DFT results

a free-standing (-111) film of 6 cation layers cut from monoclinic (P21/c) HfO2, bare, doped with 1 Nb for Hf and 1 N for O per 44 Å² cell, dopants in the outermost cation layer by one-shot HSE06 on r2SCAN+rVV10 orbitals and geometries (remark: not checked against measurements) => solution energy (taking up monoclinic NbON and giving off monoclinic HfO2) 0.064 eV per Nb